Computed values

HfCu2Al (space group P4mm); DFT-PBE (remark: without LO-TO splitting); ω_max(Γ): 281 1/cm
beta-quartz GeO2; HSE06@PBE; theoretical minimum direct band gap: 4.910 eV [experimental value: GeO2 (rutile, P42/mnm): optical gap 5.35 eV (direct-allowed transition)]